Computed values

Crystal, Space group, Theory, Result
RbLaSiTe4, P2_1/m, r2SCAN+rVV10, field gradient Vzz (Rb) 2.11 ×10²¹ V/m²; field gradient's asymmetry (Rb) 0.42; quadrupole coupling size (Rb) 6.81 MHz; highest NQR line (Rb) 3.50 MHz; field gradient Vzz (La) -8.34 ×10²¹ V/m²; field gradient's asymmetry (La) 0.75
BaAg2ZnAl, Imm2, DFT (r2SCAN), field gradient Vzz (Ba) -1.63 ×10²¹ V/m²; field gradient's asymmetry (Ba) 0.99; quadrupole coupling size (Ba) 9.28 MHz; highest NQR line (Ba) 5.34 MHz; field gradient Vzz (Zn) 2.94 ×10²¹ V/m²; field gradient's asymmetry (Zn) 0.48
Er2O2Se, P-3m1, DFT (r2SCAN), field gradient Vzz (O) -1.95 ×10²¹ V/m²; field gradient's asymmetry (O) 0.00; quadrupole coupling size (O) 1.21 MHz; highest NQR line (O) 0.362 MHz; field gradient Vzz (Se) 6.79 ×10²¹ V/m²; field gradient's asymmetry (Se) 0.00
SrAlGe3, I4mm, DFT (r2SCAN), field gradient Vzz (Sr) -2.97 ×10²¹ V/m²; field gradient's asymmetry (Sr) 0.00; quadrupole coupling size (Sr) 21.9 MHz; highest NQR line (Sr) 3.66 MHz; field gradient Vzz (Al) -0.40 ×10²¹ V/m²; field gradient's asymmetry (Al) 0.00
BiSn4Te5, I4/m, r2SCAN+rVV10, field gradient Vzz (Bi) -38.4 ×10²¹ V/m²; field gradient's asymmetry (Bi) 0.00; quadrupole coupling size (Bi) 392 MHz; highest NQR line (Bi) 65.3 MHz; field gradient Vzz (Sn) -1.88 ×10²¹ V/m²; field gradient's asymmetry (Sn) 0.91
Na2LiSnBr6, R3, r2SCAN+rVV10, field gradient Vzz (Li) 0.01 ×10²¹ V/m²; field gradient's asymmetry (Li) 0.00; quadrupole coupling size (Li) 0.0096 MHz; highest NQR line (Li) 0.0048 MHz; field gradient Vzz (Sn) 0.154 ×10²¹ V/m²; field gradient's asymmetry (Sn) 0.00
Mn2RuSi, Pmm2, DFT (r2SCAN), field gradient Vzz (Ru) 5.23 ×10²¹ V/m²; field gradient's asymmetry (Ru) 0.54; quadrupole coupling size (Ru) 58.2 MHz; highest NQR line (Ru) 16.6 MHz; field gradient Vzz (Si) 1.85 ×10²¹ V/m²; field gradient's asymmetry (Si) 0.85
C8H18N2O4, C2/m, r2SCAN+rVV10, field gradient Vzz (N) -3.80 ×10²¹ V/m²; field gradient's asymmetry (N) 0.88; quadrupole coupling size (N) 1.88 MHz; highest NQR line (N) 1.82 MHz
Ni2SnGe, P-6m2, DFT (r2SCAN), field gradient Vzz (Ge) 5.20 ×10²¹ V/m²; field gradient's asymmetry (Ge) 0.00; quadrupole coupling size (Ge) 24.6 MHz; highest NQR line (Ge) 4.11 MHz
V3Cr2Ga, P4/mmm, DFT (r2SCAN), field gradient Vzz (Cr) 1.42 ×10²¹ V/m²; field gradient's asymmetry (Cr) 0.00; quadrupole coupling size (Cr) 5.14 MHz; highest NQR line (Cr) 2.57 MHz; field gradient Vzz (Ga) -4.35 ×10²¹ V/m²; field gradient's asymmetry (Ga) 0.00
PbNiSi2O6, C2/c, r2SCAN+U, field gradient Vzz (Pb) 18.9 ×10²¹ V/m²; field gradient's asymmetry (Pb) 0.29; field gradient Vzz (Ni) -2.44 ×10²¹ V/m²; field gradient's asymmetry (Ni) 0.18; quadrupole coupling size (Ni) 9.57 MHz; highest NQR line (Ni) 4.81 MHz
ZrPoO, P4/nmm, r2SCAN+rVV10, field gradient Vzz (Zr) 6.17 ×10²¹ V/m²; field gradient's asymmetry (Zr) 0.00; quadrupole coupling size (Zr) 26.3 MHz; highest NQR line (Zr) 7.88 MHz; field gradient Vzz (Po) -19.8 ×10²¹ V/m²; field gradient's asymmetry (Po) 0.00